Simulation summary

compound; space group; system; method; remark; result
bilayer of MoSiGeN4 (N-Si-N-Mo-N-Ge-N from the bottom) sliding from AbBcBbA BcCaCcB to AbBcBbA CaAbAaC stacking; -; stacking notation starts at the bottom, capitals mark anions; r2SCAN+rVV10; -; lattice constant (fixed at the lone layer's) 2.942 Å
hydroxylated (001) face of anatase-phase TiO₂ bearing 4.7 terminal OH groups per square nanometer; -; "surface Ti atom (bonded to 5 O, and to N of the adsorbate; 1.4 Å below the adsorbate-free surface's top heavy atom) beside intact adsorbed HfCp(NMe2)3, at a coverage of 0.78/nm²"; r2SCAN on r2SCAN+rVV10 geometries; "the real surface's full reconstruction is left out; at best metastable, as a reacted form is lower"; Bader charge of Ti (ground state) 2.32 e
W_2 cluster on the bare buckled-dimer Si(100) surface in its p(2×2) cell; -; most stable cluster geometry obtained, surface reaction not included; r2SCAN+rVV10; "this method missed its lab check; may include a change of the surface itself; the intact adatom is only metastable; rests on an intact structure that is metastable against reacting with the surface"; "binding energy per atom against isolated adatoms (positive if bound) 0.33 eV; energy to detach one atom as an isolated adatom 0.65 eV"
V_In near the Al₂O₃/In₀.₅Ga₀.₅As(001) interface (As-terminated In₀.₅Ga₀.₅As); -; 8.4 Å into the In0.5Ga0.5As from interface 2, the lower As-terminated (001) face of In0.5Ga0.5As against Al2O3, at a site bonded to 4 As, Fermi level at the VBM of In0.5Ga0.5As, against tetragonal In; r2SCAN meta-GGA; "one site in one model; a broken-symmetry spin state; not checked against measurements"; formation energy (charge -1) 3.41 eV
amorphous CaMgSi2O6; -; reaction Mg-O + NH3 → Mg-NH2 + H-O of one molecule with one Mg-O bond, at one 1.96 Å bond picked as typical, with the attacked Mg bonded to 4 O, and the leaving O to 1 Si, 1 Mg and 1 Ca at angles of 104° and 127° to the bond, with the molecule beside it, before it reacts; r2SCAN+rVV10; "a learned potential made the glass; other bonds change too"; "distance from the attacked Mg to the leaving O 1.98 Å; distance from the attacked Mg to the molecule's N 3.60 Å; distance from the molecule's N to the transferred H 1.02 Å; distance from the leaving O to the transferred H 2.43 Å"
water-phase oxidation of Si-H in the SiGe model cluster Si(GeH₃)₃-H by H₂O₂ with the F⁻ anion; -; microsolvated by 3 additional waters, 1 M etchant with its components preassociated, oxidation via a stepwise route; ωB97M-V/SMD//B3LYP-D4; this method missed its lab check; "gas-phase electronic part of the Gibbs energy barrier at 25 °C 18.1 kJ/mol; continuum solvation part of the Gibbs energy barrier at 25 °C 68.3 kJ/mol; zero-point part of the Gibbs energy barrier at 25 °C -5.6 kJ/mol; thermal enthalpy part of the Gibbs energy barrier at 25 °C 3.4 kJ/mol; entropic (-TΔS) part of the Gibbs energy barrier at 25 °C 48.5 kJ/mol"
a-In–Ga–Zn–O with cation ratio In:Ga:Zn = 1:4:1; -; "O atom (bonded to 2 In, 1 Ga and 1 Zn; 3.10 Å from the defect) at interstitial H (charge -1; as a hydroxyl; nearest metals Ga at 2.3 Å, Ga at 2.5 Å, Ga at 2.5 Å, Ga at 2.9 Å and In at 3.3 Å)"; r2SCAN meta-GGA; "such values missed their lab check; a learned potential made the glass; metals trap two of the electrons, and in HSE06 such forms are almost never as stable as charge +1; includes a lasting rearrangement of the glass"; "quadrupole coupling C_Q of ¹⁷O -3.11 MHz; field-gradient asymmetry η 0.42"
monoclinic (P21/c) HfO2 with In on 6.25% of the cation sites and compensating vacancies on 1.56% of the O sites; -; clamped to the polar phase's (111) plane at -2% biaxial strain, in its own lowest orientation, one quasi-random Hf30In2O63 cell; GGA-PBEsol; "not checked against measurements; the monoclinic phase is strongly distorted"; energy relative to the polar Pca21 film -0.7 meV per formula unit
V_O + 2H defect close to the β-Ga₂O₃(2̄01)/amorphous Al₂O₃ interface; -; site 3.3 Å deep in the β-Ga₂O₃ layer from interface 1; HSE06 hybrid DFT; "one site in one model; one charge is only metastable; includes a wider rearrangement of the stack; its depth differs with its charge; this method missed its lab check"; transition level above valence band of β-Ga2O3 (+2/+1) 5.49 eV
rhombohedral lanthanum aluminate; No. 167; Mg-F pair (MgAl–FO), net charge 0 e; r2SCAN meta-GGA; such values missed their lab check; "initial-state O 1s binding-energy shift from the perfect crystal (mean over 4 atoms 2.2 Å from the defect's centre) -0.32 eV; initial-state O 1s binding-energy shift from the perfect crystal (one atom 3.0 Å from the defect's centre) -0.31 eV; initial-state O 1s binding-energy shift from the perfect crystal (mean over 2 atoms 3.3 Å from the defect's centre) 0.08 eV; initial-state O 1s binding-energy shift from the perfect crystal (one atom 3.4 Å from the defect's centre) 0.08 eV; initial-state O 1s binding-energy shift from the perfect crystal (one atom 3.5 Å from the defect's centre) 0.08 eV; initial-state O 1s binding-energy shift from the perfect crystal (one atom 4.8 Å from the defect's centre) 0.18 eV"
Ge–Si bond oxidation reaction between GeH(SiH₃)(OH)-SiH₃ (cluster representation of SiGe) and the aqueous H₂O₂/HCl system; -; microsolvated by 3 additional waters, 1 M etchant with its components preassociated, oxidation via a stepwise route; ωB97M-V/SMD//B3LYP-D4; this method missed its lab check; electronic energy of the product complex relative to the separated reactants -511.7 kJ/mol
Ru at the Σ9 symmetric tilt grain boundary with [11̄0] tilt axis and (114) habit plane in fcc Ir; -; solute at the Ir site with the most free volume, 1 atom per 1.25 nm²; r2SCAN meta-GGA; this method missed its lab check; segregation energy from a substitutional site in bulk Ir (negative if bound) 0.06 eV
dissociation of SiH₄* into SiH₃* and H* on the Si-terminated NiSi₂(111) surface precovered with 15.6 Si atoms/nm²; -; surface cell area 1.15 nm²; harmonic transition-state theory on optB88-vdW//rev-vdW-DF2; the same calculation in rev-vdW-DF2 missed its lab check on clean surfaces' barriers; "log10 of the forward rate constant in s⁻¹ (200 °C) 2.8; log10 of the forward rate constant in s⁻¹ (300 °C) 4.3; log10 of the forward rate constant in s⁻¹ (400 °C) 5.3; log10 of the reaction probability per collision from the gas (300 °C) -7.5"
free-standing Hf₀.₅Zr₀.₅O₂ slab (parent phase: monoclinic P21/c, orientation: (1̄11), cation layers: 6); -; Hf and Zr in alternate planes, 2×1 cell, bare, doped with 2 Y for Hf and 1 O vacancy per 88 Å² cell, dopants in the second cation layer; PBEsol on r2SCAN+rVV10 geometries; "not checked against measurements; includes a move of the O vacancy to the surface"; "solution energy (taking up bixbyite Y2O3 and giving off monoclinic HfO2) 0.425 eV per Y; change on doping in the vacuum-level step (face near the dopants minus far face) -0.29 eV"
the aqueous cleavage of the Si-O bond of SiF3-OSiH3 (a cluster model of SiO2) by water (helped by H3PO4); -; 3 further explicit waters, etchant at 1 mol/L, associative path; ωB97M-V/SMD//B3LYP-D4; this method missed its lab check; Gibbs energy of the product complex relative to the separated reactants (25 °C) 27.2 kJ/mol
lone lead atom on a free-standing one-layer 1H-NbS₂ membrane with one vacant S column (two S atoms missing); -; -; rev-vdW-DF2; not checked against measurements; barrier to pass through the sheet from where it lands 2.47 eV
third intermediate of the wet etch of Si₃N₄ by aqueous H₃PO₄, for cleavage of the Si-N bond of the cluster Si(NH₂)₂(OH)-NHSiH₃; -; "2 further explicit waters, etchant at 1 mol/L, associative path; at this point: adduct"; B3LYP-D4/C-PCM; -; Si-N distance (bond to the leaving group) 1.935 Å
(101) face of alpha-cristobalite SiO₂ carrying 4.9 hydroxyls per square nanometre as single silanols; -; "surface O atom (bonded to H and Si, and to Mn of the adsorbate; donating an H bond to O; 0.1 Å above the adsorbate-free surface's top heavy atom) beside the adsorbed product of the step O-Mn(EtCp)* + HCOOH → O-Mn(O2CH)* + EtCpH (earlier: Mn(EtCp)2 binds at O-H and loses EtCp as EtCpH), at a coverage of 0.61/nm²"; r2SCAN ΔSCF on r2SCAN+rVV10 geometries; "its lab check passed, but had no case like this; the product may have lower forms"; "core-level O 1s binding energy (from the vacuum level of the adsorbate-free surface, calibrated to one measured line) 537.89 eV; core-level O 1s binding-energy shift (relative to the substrate's own line) -0.08 eV; initial-state part of the O 1s shift (relative to the substrate's own line) -0.07 eV; final-state (screening) part of the O 1s shift (relative to the substrate's own line) -0.01 eV"
m-zirconia; -; Sr-F pair (SrZr–FO), charge 0, spin 1/2, on the O site with 3 Zr at a mean 2.09 Å, about C1 symmetry, nucleus: Zr with 7 O at 2.03 to 2.44 Å, 2.05 Å from the atom with the most spin; HSE06 hybrid DFT; "this charge is never the stable one; the isotropic part lacks core polarization"; axial ⁹¹Zr hyperfine coupling b (A∥ = a + 2b) 0.81 MHz
a-In–Ga–Zn–O with cation ratio In:Ga:Zn = 4:1:1; -; O atom (bonded to 2 In and 1 Ga at 1.83 to 2.19 Å), quenched, defect-free, sample ID 7; LAK on r2SCAN geometries; "such values missed their lab check; a learned potential made the glass"; quadrupole coupling C_Q of ¹⁷O 3.31 MHz
entrance-channel complex of the gas-phase Zn(CH₃)₂ + O → Zn(CH₂)(CH₃) + OH abstraction; -; triplet electronic state; PW6B95-D3(BJ)//ωB97X-D3(BJ); "not checked against measurements; a structure keeps a stray imaginary mode"; enthalpy at 298 K relative to the separated reactants -70.3 kJ/mol
monoclinic hafnium oxide; No. 14; S-Al pair (SO–AlHf), charge +3, on the O site with 3 Hf at 2.04 to 2.14 Å, atom: Al with 5 O at 1.83 to 2.00 Å, 1 S at 2.30 Å and 2 Hf at 2.76 to 2.83 Å, part of the defect; PBEsol ΔSCF on r2SCAN geometries; such values missed their lab check, which had only other elements; core-level Al 2p binding-energy shift (relative to Al on Hf's site at charge -1) 0.19 eV
bare (112̄0) face of 4H-SiC; -; "O atom (in C2H3O2; bonded to C, and to Si of the surface; one of 2 alike) of reacted acetic acid (split into C2H3O2 (on C and Si) and H (on C)), at a coverage of 0.93/nm²"; PBEsol ΔSCF on r2SCAN+rVV10 geometries; other products may be lower; core-level O 1s binding energy (from the vacuum level of the adsorbate-free surface, calibrated to one measured line) 536.71 eV
nitrogen substituting for oxygen near the interface of amorphous HfO₂ on amorphous InGaZn₄O₇; -; site in the amorphous HfO₂ film, 2.8 Å off interface 2, bonds to 3 hafnium and 1 zinc; HSE06 hybrid DFT; "one site in one model; a metastable level; includes a wider rearrangement of the stack; this method missed its lab check; includes rebonding"; "vertical level above valence band of amorphous InGaZn4O7 (charge +3 to +2) 3.10 eV; relaxation energy after the vertical transition (charge +3 to +2) 1.56 eV; vertical level above valence band of amorphous InGaZn4O7 (charge +2 to +3) 0.22 eV; relaxation energy after the vertical transition (charge +2 to +3) 1.31 eV; mass-weighted displacement ΔQ between the charge states (+3/+2) 5.7 amu^½ Å"
fluorine interstitial defect in a-In-Zn-O, In/Zn = 1/5; -; site where it relaxes to a fluoride ion in the -1 charge state, d(F–Zn) = 2.12, 2.15, 2.19 Å, EF = EC, μ_F = ½E(F₂); HSE06 hybrid DFT; "a learned potential made the glass; not checked against measurements; one site in one model"; formation energy (charge -1) -3.01 eV
a-In–Ga–Zn–O with cation ratio In:Ga:Zn = 1:1:4; -; "Zn atom (bonded to 4 O; 3.38 Å from the defect) at an O vacancy holding one H (charge -1; as H on metal; the missing O was bonded to 1 Ga and 2 Zn; nearest metals Zn at 1.4 Å, Ga at 1.8 Å, Zn at 2.0 Å, Zn at 3.4 Å and In at 3.6 Å)"; r2SCAN meta-GGA; "such values missed their lab check; a learned potential made the glass; it may ionize in a larger cell; metals trap two of the electrons, and in HSE06 such forms are almost never as stable as charge +1; the sign means little, as η is near 1"; "quadrupole coupling C_Q of ⁶⁷Zn -14.4 MHz; field-gradient asymmetry η 0.90"
silicon carbodiimide nitride (Si₂CN₄); No. 41; Bi-for-C substitution (BiC), each chemical potential set to the energy per atom of the pure element; r2SCAN with HSE06 band edges; "not converged with the cell's size; not checked against measurements"; "formation energy with Fermi level in mid gap 3.83 eV; most stable charge with Fermi level in mid gap -1 e"
indium nitride (InN); No. 186; decohesion between adjacent (101̄0) planes, wurtzite, cleaved across the 2.05 Å interlayer spacing, mixed In/N termination on both faces; r2SCAN meta-GGA; on a k-mesh that may miss the band edges; "theoretical band gap (at a rigid opening of 0.15 Å) 0.00 eV; theoretical band gap (at a rigid opening of 0.3 Å) 0.00 eV; theoretical band gap (at a rigid opening of 0.45 Å) 0.00 eV; theoretical band gap (at a rigid opening of 0.6 Å) 0.00 eV; theoretical band gap (at a rigid opening of 0.8 Å) 0.00 eV; theoretical band gap (at a rigid opening of 1.05 Å) 0.00 eV"
HCl adsorbed on the SiCl-precovered Si-terminated NbSi₂(101̄2) surface (3.9 SiCl/nm²); -; surface cell area 1.53 nm²; optB88-vdW//rev-vdW-DF2; the same calculation in rev-vdW-DF2 missed its lab check on clean surfaces; "adsorption energy (negative if bound) -0.34 eV; change in adsorption energy from the clean surface (positive if weaker) -0.07 eV"
MgO; Fm-3m; Li on Mg's site, charge +1, spin 1, about Cs symmetry, nucleus: O with 5 Mg at 2.07 to 2.15 Å and 1 Li at 2.15 Å, 2.94 Å from the atom with the most spin; DD-PBE0 on HSE06 geometries; HSE06, which gave the structure, may spread the hole too far; "isotropic ¹⁷O hyperfine coupling a -10.1 MHz; axial ¹⁷O hyperfine coupling b (A∥ = a + 2b) -13.4 MHz; quadrupole coupling eQVzz/h of ¹⁷O -3.32 MHz; net spin on the atom (in its Voronoi cell) 0.179 electrons"
amorphous In-Zn oxide (In:Zn = 5:1); -; O atom (neighbours In at 2.05 Å (which has 5 O), In at 2.08 Å (5 O), In at 2.09 Å (5 O)), defect-free, quenched sample 4, 1 eV broadening, energy scale calibrated to ZnO's measured peak; r2SCAN with a full core hole; "such values missed their lab check; a learned potential made the glass"; "onset of the O K-edge absorption (where the cross-section reaches 0.25 Mb) 531.53 eV; centroid of the O K-edge absorption (over 528 to 548 eV) 538.21 eV; peak energy of the O K-edge absorption (1st of 2 peaks) 532.9 eV; peak energy of the O K-edge absorption (2nd of 2 peaks) 535.9 eV"
HCO adsorbed on Mo(110) already carrying 1.7 C₆H₆ adsorbates per square nanometre; -; surface cell area 1.75 nm²; r2SCAN+rVV10//rev-vdW-DF2; "the same calculation in rev-vdW-DF2 missed its lab check on clean surfaces; the clean surface's cell may differ in width"; change in adsorption energy from the clean surface (positive if weaker) -0.03 eV